Simulation summary

With SevenNet-0 (machine-learned potential), we obtain for tetragonal C7Hf2Ta5 (I4/mmm) an incompressibility of 308 GPa. With PET-OMAD-S (machine-learned potential), we obtain for PtAu (P-6m2) an incompressibility of 229 GPa.